Calculated properties

Crystal & Symmetry & System & Functional & Minimum Au–N interatomic distance in charge state -1 [Å] & Au off-site displacement, q = -1 [Å] & Minimum Au–N interatomic distance in charge state -2 [Å] & Au off-site displacement, q = -2 [Å] \\
\hline
monoclinic ScAl7N8 & Cm & gold substituting for scandium, an ordered alloy & DD-RSH-CAM & 2.12 & 0.26 & 2.16 & 0.32 \\